Simulation summary

formula	case	theory	remark	result
a free-standing (110) film of 8 cation layers cut from polar orthorhombic (Pca21) HfO2	polar axis c, with 1 × (O replaced by NH) on each face per 36 Å² cell	r2SCAN+rVV10	not checked against measurements	cation-plane spacing d(1–2), numbered from the outermost plane, mean of top and bottom 1.329 Å; cation-plane spacing d(2–3), numbered from the outermost plane, mean of top and bottom 2.185 Å; cation-plane spacing d(3–4), numbered from the outermost plane, mean of top and bottom 1.496 Å; cation-plane spacing d(4–5), numbered from the outermost plane, mean of top and bottom 2.104 Å
a free-standing (110) film of 6 cation layers cut from tetragonal (P42/nmc) ZrO2	indexed on a 3.6 × 3.6 × 5.2 Å cell, with 2 × (O replaced by NH) on each face per 26 Å² cell	r2SCAN+rVV10	not checked against measurements; it may have no barrier to the lower form; only metastable	cation-plane spacing d(1–2), numbered from the outermost plane, mean of top and bottom 2.430 Å; cation-plane spacing d(2–3), numbered from the outermost plane, mean of top and bottom 2.575 Å; cation-plane spacing d(3–4), numbered from the outermost plane, mean of top and bottom 2.548 Å
unsupported (001) nanosheet comprising 2 cationic layers of orthorhombic Pca21-Hf0.5Zr0.5O2	polarization axis c, Hf/Zr/Hf/Zr plane sequence, bare slab, positive and negative faces refer to the as-cut polarization	r2SCAN+rVV10	not checked against measurements; the film left that phase as it relaxed, and what it became depends on the search	interplanar spacing of cation planes 1 and 2, indexed from the surface the polarization points toward 2.761 Å